With DFT (PBEsol), we obtain for the Ti4VCN4(001) surface (space group Immm) (22.3 Å thick film) a DOS near E_F (about ±0.2 eV) of 0.434 states/eV per atom.